Calculated properties

An In atom (bonded to 5 O; 3.81 Å from the defect) at an O vacancy holding one H (charge +1; as H on metal; the missing O was bonded to 3 Ga and 1 Zn; nearest metals Ga at 2.1 Å, Zn at 2.2 Å, Ga at 2.4 Å, Ga at 2.5 Å and Ga at 3.1 Å) in underdense amorphous InGaZnO4 of density 5.53 g/cm³ was studied in LAK on r²SCAN geometries (remark: such values missed their lab check, which had only other elements; a learned potential made the glass; the structure isn't a minimum in HSE06), where its nuclear quadrupole interaction constant C_Q(¹¹⁵In) equals 116 MHz.